Simulation summary

## sodium scandium tantalum carbide NaSc2TaC2 (space group P6_3/mmc), spin-unpolarized
r²SCAN results
density: 5.08 g/cm3
E<sub>coh</sub> per atom: 5.93 eV/atom
N(E<sub>F</sub>): 0.53 per eV per atom

## Cu<sub>2</sub>GaAlS<sub>4</sub> (space group I-4, #82)
r²SCANh results
computed energy band gap: 2.50 eV

## AuThN (space group I4<sub>1</sub>/amd, #141)
r²SCAN results
density: 11.47 g/cm3
E<sub>coh</sub> per atom: 6.08 eV/atom

## KLi<sub>2</sub>MnF<sub>6</sub> (space group P-1, #2)
r²SCAN+U results
remark: the magnetic order is undecided
highest magnetic moment on any atom: 4.25 Bohr magnetons
μ_0M_s: 0.36 T
E(lowest non-FM order) − E(FM): 0.0 meV per magnetic atom

## TlScThF<sub>8</sub> (space group Amm2, #38)
r²SCAN+rVV10 results
density: 6.12 g/cm3
formation energy with respect to competing phases: 64 meV atom⁻¹
E<sub>coh</sub> per atom: 5.74 eV/atom

## CoHfF<sub>6</sub> (space group P2<sub>1</sub>/c, #14)
r²SCAN+U results
density: 4.81 g/cm3
formation energy with respect to competing phases: 16 meV atom⁻¹

## NiVOF<sub>5</sub> (space group Pc, #7)
r²SCAN+U+rVV10 results
volume: 11.7 Å3/atom

## BaYCuFeO<sub>5</sub> (space group P4mm, #99)
r²SCAN+U results
volume: 12.9 Å3/atom

## CsAu (space group F-43m)
r²SCAN results
density: 4.08 g/cm3
formation energy with respect to competing phases: 208 meV atom⁻¹
E<sub>coh</sub> per atom: 2.21 eV/atom
measured: CsAu (CsCl type, Pm-3m): density = 7.065 g/cm³

## MgSc2S4 (space group Fd-3m), no spin
PBE results
B<sub>0</sub>: 70 GPa

## ScRu<sub>2</sub>Pd<sub>2</sub>Al<sub>3</sub> (space group P-4m2, #115)
r²SCAN results
density: 7.83 g/cm3
E<sub>coh</sub> per atom: 5.31 eV/atom
N(E<sub>F</sub>): 0.266 per eV per atom

## Ba<sub>6</sub>Cr<sub>2</sub>O<sub>9</sub> (space group R32, #155)
r²SCAN results
computed energy band gap: 1.11 eV